Simulation summary

We ran CCSD(T)//ωB97X-D3(BJ) on the gas-phase ion-pair formation e⁻ + GaMe(NHMe) → Ga(NHMe)⁺ + CH3⁻ + e⁻ (remark: not checked against measurements) and found that its thermochemical threshold energy at 0 K is 9.01 eV.
When the gas-phase dissociative ionization e⁻ + GaMe(OH)2 → Ga(OH)2 + CH3⁺ + 2 e⁻ is calculated with CCSD(T)//ωB97X-D3(BJ) (remark: not checked against measurements), the thermochemical threshold energy at 0 K is 13.10 eV.
We ran r2SCAN-D4//ωB97X-D3(BJ) on the dipolar dissociation (DD) channel e⁻ + ScOF → O⁻ + [ScF]⁺ + e⁻ (gas phase) (remark: not checked against measurements) and found that its thermochemical threshold energy at 0 K is 11.92 eV.
When the gas-phase ion-pair formation e⁻ + SnH2(vinyl) → SnH(vinyl)⁺ (rearranged) + H⁻ + e⁻ is calculated with ωB97M-V//ωB97X-D3(BJ) (remark: not checked against measurements), the thermochemical threshold energy at 0 K is 7.76 eV.
We ran PBE0-D3(BJ)//ωB97X-D3(BJ) on the gas-phase ion-pair formation e⁻ + SiPh(OMe)2 → Si(OMe)2⁺ + Ph⁻ + e⁻ (remark: not checked against measurements) and found that its thermochemical threshold energy at 0 K is 9.74 eV.
We ran PBE0-D3(BJ)//ωB97X-D3(BJ) on dissociative electron attachment to gas-phase HfF3 yielding F⁻ and HfF2 (remark: not checked against measurements; the spin-orbit correction may lower a closed shell slightly too much) and found that its thermochemical threshold energy at 0 K is 3.53 eV.
When the gas-phase dissociative ionization e⁻ + ZrCl2I → ZrClI + Cl⁺ + 2 e⁻ is calculated with CCSD(T)//ωB97X-D3(BJ) (remark: not checked against measurements), the thermochemical threshold energy at 0 K is 18.15 eV.
When the dipolar dissociation (DD) channel e⁻ + AsOCl3 → O⁻ + [AsCl3]⁺ + e⁻ (gas phase) is calculated with PBE0-D3(BJ)//ωB97X-D3(BJ) (remark: not checked against measurements), the thermochemical threshold energy at 0 K is 11.76 eV.
When dissociative electron attachment to gas-phase GaH3(AsH3) yielding H⁻ and GaH2(AsH3) is calculated with PBE0-D3(BJ)//ωB97X-D3(BJ) (remark: not checked against measurements), the thermochemical threshold energy at 0 K is 2.71 eV.
When the gas-phase dissociative electron attachment e⁻ + WF5(OiPr) → WF4(OiPr)⁻ + F is calculated with ωB97M-V//ωB97X-D3(BJ) (remark: not checked against measurements), the thermochemical threshold energy at 0 K is 3.09 eV.
When the gas-phase dissociative electron attachment e⁻ + MoMe3 → MoMe2 + CH3⁻ is calculated with B2GP-PLYP-D3(BJ)//ωB97X-D3(BJ) (remark: not checked against measurements), the thermochemical threshold energy at 0 K is 2.53 eV.
When the gas-phase dissociative electron attachment e⁻ + GeHMe2Cl → GeHMeCl + CH3⁻ is calculated with ωB97M-V//ωB97X-D3(BJ) (remark: not checked against measurements), the thermochemical threshold energy at 0 K is 3.34 eV.
When the gas-phase dissociative ionization e⁻ + AlH(nBu) → Al(nBu)⁺ + H + 2 e⁻ is calculated with r2SCAN-D4//ωB97X-D3(BJ) (remark: not checked against measurements), the thermochemical threshold energy at 0 K is 9.20 eV.
When dissociative electron attachment to gas-phase IO2 yielding O⁻ and IO is calculated with r2SCAN-D4//ωB97X-D3(BJ) (remark: not checked against measurements), the thermochemical threshold energy at 0 K is 1.17 eV.
We ran B2GP-PLYP-D3(BJ)//ωB97X-D3(BJ) on the gas-phase dissociative ionization e⁻ + SbCl2(OEt) → SbCl2⁺ + OEt + 2 e⁻ (remark: not checked against measurements; a structure keeps a stray imaginary mode) and found that its thermochemical threshold energy at 0 K is 11.45 eV.
We ran r2SCAN-D4//ωB97X-D3(BJ) on the InCl2⁻ + Cl dissociation channel of electron attachment to an isolated InCl3 molecule (remark: not checked against measurements) and found that its thermochemical threshold energy at 0 K is 0.40 eV.
When the gas-phase dissociative electron attachment e⁻ + AsHMe → AsMe + H⁻ is calculated with B2GP-PLYP-D3(BJ)//ωB97X-D3(BJ) (remark: not checked against measurements), the thermochemical threshold energy at 0 K is 2.30 eV.
We ran B2GP-PLYP-D3(BJ)//ωB97X-D3(BJ) on the gas-phase EI fragmentation TiF3Cl + e⁻ → [TiF2Cl]⁺ + F + 2e⁻ (remark: not checked against measurements) and found that its thermochemical threshold energy at 0 K is 14.80 eV.
When the gas-phase dissociative electron attachment e⁻ + pyrazine → C4H3N2⁻ (SMILES [c]1cnccn1) + H is calculated with PBE0-D3(BJ)//ωB97X-D3(BJ) (remark: not checked against measurements), the thermochemical threshold energy at 0 K is 3.41 eV.
When the gas-phase dissociative electron attachment e⁻ + ZnCl(OPh) → Zn(OPh) + Cl⁻ is calculated with r2SCAN-D4//ωB97X-D3(BJ) (remark: not checked against measurements), the thermochemical threshold energy at 0 K is 0.82 eV.
When the gas-phase dissociative ionization e⁻ + PdS → Pd + S⁺ + 2 e⁻ is calculated with CCSD(T)//ωB97X-D3(BJ) (remark: not checked against measurements), the thermochemical threshold energy at 0 K is 12.92 eV.
We ran ωB97M-V//ωB97X-D3(BJ) on the gas-phase dissociative ionization e⁻ + TaClBr3 → TaClBr2⁺ + Br + 2 e⁻ (remark: not checked against measurements) and found that its thermochemical threshold energy at 0 K is 11.10 eV.
When the CuI⁻ + I dissociation channel of electron attachment to an isolated CuI2 molecule is calculated with B2GP-PLYP-D3(BJ)//ωB97X-D3(BJ) (remark: not checked against measurements; the double hybrid and the other functionals disagree), the thermochemical threshold energy at 0 K is -0.66 eV.
When the gas-phase dissociative electron attachment e⁻ + SbBr → Sb + Br⁻ is calculated with r2SCAN-D4//ωB97X-D3(BJ) (remark: not checked against measurements), the thermochemical threshold energy at 0 K is -0.57 eV.
We ran B2GP-PLYP-D3(BJ)//ωB97X-D3(BJ) on the gas-phase dissociative electron attachment e⁻ + WO2H(OiPr) → W(O)H(OiPr)⁻ + O (remark: not checked against measurements) and found that its thermochemical threshold energy at 0 K is 6.61 eV.
When the HCO⁻ + O dissociation channel of electron attachment to an isolated O2CH molecule (parent molecule: the neutral radical of the formato ligand) is calculated with ωB97M-V//ωB97X-D3(BJ) (remark: not checked against measurements), the thermochemical threshold energy at 0 K is 3.92 eV.
We ran ωB97M-V//ωB97X-D3(BJ) on the gas-phase ion-pair formation e⁻ + ZnHCl → ZnCl⁺ + H⁻ + e⁻ (remark: not checked against measurements) and found that its thermochemical threshold energy at 0 K is 11.54 eV.
We ran r2SCAN-D4//ωB97X-D3(BJ) on the gas-phase dissociative electron attachment e⁻ + ZrEtCl → ZrCl + C2H5⁻ (remark: not checked against measurements; a ground state's spin is unsure) and found that its thermochemical threshold energy at 0 K is 3.22 eV.
We ran r2SCAN-D4//ωB97X-D3(BJ) on the gas-phase ion-pair formation e⁻ + Ir(thd)(CO)2 → Ir(CO)2⁻ + thd⁺ (rearranged) + e⁻ (thd: 2,2,6,6-tetramethyl-3,5-heptanedionato) (remark: not checked against measurements) and found that its thermochemical threshold energy at 0 K is 8.61 eV.
We ran r2SCAN-D4//ωB97X-D3(BJ) on the gas-phase dissociative ionization e⁻ + As(SH)2 → As(SH)⁺ + SH + 2 e⁻ (remark: not checked against measurements) and found that its thermochemical threshold energy at 0 K is 10.80 eV.
We ran ωB97M-V//ωB97X-D3(BJ) on the gas-phase dissociative electron attachment e⁻ + AlMe2(OSiH3) → AlMe(OSiH3) + CH3⁻ (remark: not checked against measurements) and found that its thermochemical threshold energy at 0 K is 3.57 eV.
When the gas-phase dissociative electron attachment e⁻ + NO2 → NO⁻ + O is calculated with ωB97M-V//ωB97X-D3(BJ) (remark: not checked against measurements), the thermochemical threshold energy at 0 K is 2.99 eV.